Simulation summary

Compound & Space group & System & Functional & Result \\
\hline
NaLa$_{2}$FeO$_{6}$ & No. 148 & Mn substituting for Fe, 1 in 4 & mBEEF & computed widest gap near the Fermi level 1.193 eV; computed gap between filled and empty levels 0.061 eV \\
Mg$_{3}$Pd$_{12}$Ag & No. 123 & neutral H interstitial, 32-atom cell & GGA-PBEsol & density of states within about 0.4 eV of the Fermi level 0.836 states/eV per atom \\